DFT results

Compound & Space group & Case & Functional & Computed band-gap energy [eV] & observed \\
\hline
YAuSnS3 & No. 63 & - & vdW-DF2 & 1.03 & - \\
Ag2Sb2SeS5 & Cm & - & rMS-RPBEl & 0.00 & - \\
Ge3Si3N8 & No. 146 & [0001] axis strained uniaxially by -1.5% & LC-ωPBE & 10.62 & - \\
Ni3CuIn2 & No. 156 & at the lattice parameters of Au3CuIn2 & HSE06 & 0.00 & - \\
Sc4Ir3 & No. 166 & [11-20] axis strained uniaxially by +1% & r²SCAN & 0.00 & - \\
HgZnSe2 & No. 8 & Pm site ordering, fraction of unlike pairs = 50% & r²SCAN & 0.21 & - \\
Co2AlSi & No. 225 & (110)-layered antiferromagnetic order & HSE06 & 0.00 & - \\
CeN & Fm-3m & -0.5% biaxial strain in the (111) plane & r²SCAN & 0.00 & unstrained CeN (Fm-3m): band gap 0 eV (a metal, no gap) \\
La3Cu3Bi4 & I-43d & - & r²SCAN & 0.45 & - \\
Zr2CrAg & No. 123 & - & HSE06 & 0.00 & - \\
LaTiNO2 & I212121 & +3% biaxial strain in the (001) plane & PBE0 & 3.03 & - \\
BeZn5S4Te2 & No. 156 & - & HSE06 & 1.29 & - \\